Simulation summary

formula, symmetry, theory, modulus of rigidity (G) [GPa], elastic modulus [GPa]
Fe6Si2B, "P-62m, No. 189", r²SCAN, 105, 270